Simulation summary

1. Na2AuSn3 (P63/mmc), Cd substituting for Na (6-fold site), 1 in 8: HSE06 hybrid DFT (remark: doubtful: it includes the strain energy of another functional's geometry) substitution energy 1.10 eV
2. Rb2YScS4 (#164): PET-OMat-S (machine-learned potential) (remark: without LO-TO splitting) highest optical phonon frequency at Γ 328 cm^-1
3. Ga6AlP5As2 (#1), Zn-on-Ga substitution (ZnGa) (site 5 of 6), 1 in 12: HSE06 hybrid DFT calculated largest gap near EF 1.983 eV, calculated HOMO-LUMO gap 0.000 eV
4. Sr4Mg5La (P4/mmm), (110) surface, 11.5 Å film: HSE12s work function 2.81 eV
5. Sr4Sn2Bi5 (#10), (100) face, 16.0 Å film: r2SCAN meta-GGA work function 4.10 eV
6. PdCu2Sn2 (#187), (11-20) face, 8.8 Å film: r2SCAN meta-GGA (remark: doubtful) density of electronic states g(E) within roughly 0.2 eV on either side of the Fermi level 0.468 states/eV per atom
7. ordered Sc0.25Ga0.5Al0.25N (#115), neutral antisite Sc on the Al sublattice (ScAl), 32-atom cell, from the pure elements: r2SCAN meta-GGA defect formation energy 0.11 eV
8. OsGa2 (#70), Cd-on-Ga substitution (CdGa), 1 in 24: PET-OMAD-S (machine-learned potential) substitution energy 1.46 eV
9. ScMnRuSi2 (#119): PBEsol+DMFT maximum long-time d-shell magnetic moment in the paramagnetic phase 2.592 μ_B, maximum instantaneous local moment of a d shell 2.967 μ_B
10. Ga8P3As5 (P2), neutral P-on-As antisite (site 2 of 3), 32-atom cell, from the pure elements: PET-OMat-S (machine-learned potential) defect formation energy -0.16 eV
11. Ca4Zr3TaN8 (#166), O-on-N substitution (ON) (next to 3 Ca and 3 Zr), 1 in 16: DFT (PBEsol) substitution energy -2.65 eV
12. RbIn4I5 (#87), (110) face, 7.7 Å film: HSE06 hybrid DFT calculated smallest direct gap 3.117 eV
13. CuMn4GaSe8 (#119): DFT (PBEsol) density of electronic states g(E) within roughly 0.4 eV on either side of the Fermi level 0.653 states/eV per atom, spin polarization near the Fermi level -4.03 %, largest on-site spin moment 3.415 μ_B
14. La5Ag2In (#140): r2SCAN meta-GGA a-axis length 8.586 Å, c-axis length 13.62 Å
15. potassium calcium chloride (#63): SG4 calculated largest gap near EF 5.349 eV, calculated HOMO-LUMO gap 5.349 eV
16. SrGeOSe2 (#19): DD-r²SCANH calculated largest gap near EF 4.325 eV, calculated HOMO-LUMO gap 4.325 eV; vs expt.: band gap = 3.16 eV (orthorhombic)